- KNaCa2Br6 (R3): HSE06 calculated energy gap 5.77 eV
- Mn2CoB2 (Cmmm), Pd_Co, on 1 of 6 sublattice sites: optPBE-vdW (remark: doubtful: it includes the strain energy of another functional's geometry) energy of substitution 0.56 eV
- Ca2Nb2O7 (C2/m), Bi substituting for Ca, 1 in 6: optB88-vdW total spin magnetic moment of the cell 0.999 Bohr magnetons, largest local spin magnetic moment μ_spin 0.261 Bohr magnetons
- Ir3Sn4 (R-3m), (10-11) surface, 10.7 Å film: HISS calculated energy gap 0.00 eV